{"formula": "InGa", "sg": "P2₁/m", "xc": "HSE06", "near-Fermi-level density of states (DOS, window half-width ≈ 0.2 eV) [states/eV per atom]": 0.348, "mean Fermi velocity ⟨v_F⟩ [10⁵ m/s]": 13.68}